Calculated properties

fluorinated β-Ga2O3(010), with 2.9 terminal F and 8.7 bridging F per nm², surface Ga atom (bonded to 5 O and F; 2.9 Å below the surface's top heavy atom; one of 4 alike) | r2SCAN+rVV10 (remark: the surface is metastable, as it has a lower form) | shortest bond length Ga-O 1.90 Å | longest bond length Ga-O 2.08 Å | bond length Ga-F 2.01 Å
amorphous InGaZnO4 with 6.9 OH per nm², surface Ga atom (bonded to 4 O, and to N of the adsorbate; 1.1 Å below the adsorbate-free surface's top heavy atom) beside the adsorbed product of the step O-In(NMe2)2* + H2O → O-In(NMe2)(OH)* + HNMe2 (earlier: In(NMe2)3 monomer binds at O-H and loses NMe2 as HNMe2), coverage 0.86 per nm² | r2SCAN+rVV10 (remark: one small patch, and a learned potential made the glass; the surface is metastable, as it has a lower form; the product may have lower forms) | shortest bond length Ga-O 1.86 Å | longest bond length Ga-O 2.03 Å | bond length Ga-N (to the adsorbate) 2.01 Å